When gaseous Ni(MeCp)H⁻ (doublet, anion of: hydrido(methylcyclopentadienyl)nickel) is calculated with ωB97X-D3(BJ), the shortest Ni-C distance (center to ligand) is 2.137 Å, the longest Ni-C distance (center to ligand) is 2.568 Å, the Ni-H distance (center to ligand) is 1.581 Å and the H-Ni-MeCp angle is 157 degrees.